Ta2Ir (P4_2/mnm) by r²SCAN → net magnetic moment 0.00 μB/atom
KLaGeSe4 (P2_1) by r²SCAN+rVV10 → net magnetic moment 0.00 μB/atom
Cd2Sn2Sb3As (C2) by r²SCAN → net magnetic moment 0.00 μB/atom
TaRu6Ga5 (Cmmm) by r²SCAN → net magnetic moment 0.00 μB/atom
Eu3Tl2 (P4/mbm) by r²SCAN+rVV10 → net magnetic moment 0.00 μB/atom
brannerite-type zinc metavanadate by r²SCAN → net magnetic moment 0.00 μB/atom
LaTi2N2 (Immm) by r²SCAN → net magnetic moment 0.00 μB/atom
Hf6Rh7Al16 (Fm-3m) by r²SCAN → net magnetic moment 0.00 μB/atom
In6Te7 (P2_1/m) by r²SCAN+rVV10 → net magnetic moment 0.00 μB/atom
rock-salt europous oxide by r²SCAN+rVV10 → net magnetic moment 3.48 μB/atom; vs observed: saturation moment per atom 3.45 μB
orthorhombic palladium disulfide (Pbca) by optB86b-vdW → net magnetic moment 0.00 μB/atom
Mg2ZnWO6 (R3) by r²SCAN → net magnetic moment 0.00 μB/atom
Hf2TaMn3 (P6_3/mmc) by r²SCAN+rVV10 → net magnetic moment 0.00 μB/atom
Ca3Ni2In3 (C2/m) by r²SCAN → net magnetic moment 0.00 μB/atom
SrHf4N5 (I4/m) by r²SCAN → net magnetic moment 0.00 μB/atom
LaNiIr (Imma) by r²SCAN → net magnetic moment 0.00 μB/atom